We ran r²SCAN on CuTh2AsN2 (P63/mmc, hexagonal) and found that its crystal density is 9.64 g/cm^3, its energy relative to the most stable decomposition products is -106 meV atom⁻¹ and its cohesive energy is 6.27 eV/atom. We ran r²SCAN on Si2N2Te (Cmc21, orthorhombic) and found that its crystal density is 4.32 g/cm^3 and its cohesive energy is 4.97 eV/atom. When SrMgBiH (R-3m, rhombohedral) is calculated with PBEsol, the crystal density is 5.16 g/cm^3. We ran r²SCAN on Y5In3 (I4/mcm, tetragonal) and found that its crystal density is 5.73 g/cm^3, its energy relative to the most stable decomposition products is 0 meV atom⁻¹, its cohesive energy is 4.03 eV/atom and its DOS at the Fermi level is 0.53 per eV per atom. We ran PBEsol on La3CuIn5 (P-62m, hexagonal) and found that its crystal density is 7.50 g/cm^3 and its DOS at the Fermi level is 0.51 per eV per atom. When CsNbMoO6 (Cc, monoclinic) is calculated with r²SCAN, the crystal density is 4.85 g/cm^3, the energy relative to the most stable decomposition products is -27 meV atom⁻¹ and the cohesive energy is 5.84 eV/atom. We ran r²SCAN on LaLu5Ru2Rh2 (P4mm, tetragonal) and found that its crystal density is 10.78 g/cm^3, its energy relative to the most stable decomposition products is 47 meV atom⁻¹, its cohesive energy is 5.52 eV/atom and its DOS at the Fermi level is 0.44 per eV per atom. When HfFeSi (Pnma, orthorhombic) is calculated with PBEsol, the crystal density is 10.28 g/cm^3 and the DOS at the Fermi level is 0.37 per eV per atom. We ran r2SCAN+rVV10 on CaAl2Te4 (R-3m) and found that its crystal density is 4.37 g/cm^3 and its cohesive energy is 3.67 eV/atom. When LiGaBr4 (Cmcm, orthorhombic) is calculated with rev-vdW-DF2, the crystal density is 3.96 g/cm^3 and the energy relative to the most stable decomposition products is 19 meV atom⁻¹. When LiAgGa2S4 (I-4, tetragonal) is calculated with r²SCAN, the crystal density is 3.82 g/cm^3, the energy relative to the most stable decomposition products is -1 meV atom⁻¹ and the cohesive energy is 3.66 eV/atom. When BiSeBr (Pnma, orthorhombic) is calculated with r2SCAN+D4, the crystal density is 6.71 g/cm^3 and the energy relative to the most stable decomposition products is -21 meV atom⁻¹. As measured, it has a density of 6.94 g/cm³ (298 K, X-ray). When Al3BS6 (P1, triclinic) is calculated with r²SCAN, the crystal density is 2.39 g/cm^3, the energy relative to the most stable decomposition products is 64 meV atom⁻¹ and the cohesive energy is 4.46 eV/atom. We ran r2SCAN+rVV10 on RbBa2O (Cmme) and found that its crystal density is 2.67 g/cm^3 and its cohesive energy is 3.42 eV/atom. When Rh3Te4 (C2/m, monoclinic) is calculated with r²SCAN, the crystal density is 8.75 g/cm^3, the energy relative to the most stable decomposition products is -2 meV atom⁻¹, the cohesive energy is 4.06 eV/atom and the DOS at the Fermi level is 0.41 per eV per atom. When Ba2LaVO6 (Cmc21, orthorhombic) is calculated with r²SCAN, the crystal density is 5.06 g/cm^3, the energy relative to the most stable decomposition products is 39 meV atom⁻¹ and the cohesive energy is 6.18 eV/atom. When InBF4 (R3m, rhombohedral) is calculated with r²SCAN, the crystal density is 3.32 g/cm^3, the energy relative to the most stable decomposition products is 20 meV atom⁻¹ and the cohesive energy is 4.72 eV/atom. When KCeNi2As2 (P-3m1, trigonal) is calculated with PBE, the crystal density is 5.64 g/cm^3, the energy relative to the most stable decomposition products is 18 meV atom⁻¹, the cohesive energy is 4.14 eV/atom and the DOS at the Fermi level is 0.59 per eV per atom. We ran r2SCAN+rVV10 on CsCuF4 (P4/mbm) (no spin) and found that its crystal density is 4.68 g/cm^3 and its cohesive energy is 3.64 eV/atom. When TiTaH3 (Cmmm) is calculated with r²SCAN, the crystal density is 9.07 g/cm^3, the energy relative to the most stable decomposition products is 74 meV atom⁻¹, the cohesive energy is 4.27 eV/atom and the DOS at the Fermi level is 0.19 per eV per atom. When RbInMo2O8 (P-3, trigonal) is calculated with r2SCAN+rVV10, the crystal density is 4.19 g/cm^3, the energy relative to the most stable decomposition products is 18 meV atom⁻¹ and the cohesive energy is 5.34 eV/atom. We ran r²SCAN on RbYBr4 (Cmc21) and found that its crystal density is 3.59 g/cm^3, its energy relative to the most stable decomposition products is 28 meV atom⁻¹ and its cohesive energy is 3.80 eV/atom. We ran r²SCAN on Ag3GeS3Cl (Cmc21) and found that its crystal density is 4.77 g/cm^3, its energy relative to the most stable decomposition products is 26 meV atom⁻¹ and its cohesive energy is 3.19 eV/atom. We ran r2SCAN+rVV10 on ordered Ga0.5Al0.5F3 (R-3, rhombohedral) and found that its crystal density is 4.08 g/cm^3 and its energy relative to the most stable decomposition products is 4 meV atom⁻¹. When Cs2CaSnH6 (P4mm, tetragonal) is calculated with r²SCAN, the crystal density is 3.37 g/cm^3 and the cohesive energy is 2.29 eV/atom. When MgIn2Cl4 (I4/mmm, tetragonal) is calculated with r2SCAN+rVV10, the crystal density is 3.48 g/cm^3, the energy relative to the most stable decomposition products is 48 meV atom⁻¹ and the cohesive energy is 3.25 eV/atom. We ran r²SCAN on A-type Pr2O3 (P-3m1, trigonal) and found that its crystal density is 6.85 g/cm^3 and its energy relative to the most stable decomposition products is -445 meV atom⁻¹. When it is measured, the density is 6.88 g/cm³ (trigonal). When TlCuSe (P4/nmm, tetragonal) is calculated with PBE, the crystal density is 7.94 g/cm^3, the energy relative to the most stable decomposition products is 30 meV atom⁻¹ and the cohesive energy is 2.95 eV/atom. We ran r2SCAN+rVV10 on InMo3Se3 (P63/m, hexagonal) and found that its crystal density is 6.92 g/cm^3, its energy relative to the most stable decomposition products is 6 meV atom⁻¹ and its cohesive energy is 4.61 eV/atom. We ran r2SCAN+rVV10 on SiClF2 (P-1) and found that its crystal density is 2.22 g/cm^3 and its cohesive energy is 4.53 eV/atom. We ran r2SCAN+rVV10 on CuAlBr4 (P-42c, tetragonal) and found that its crystal density is 4.08 g/cm^3, its energy relative to the most stable decomposition products is -13 meV atom⁻¹ and its cohesive energy is 3.26 eV/atom. When MgTa2O3N2 (C2/m, monoclinic) is calculated with r²SCAN, the crystal density is 8.03 g/cm^3.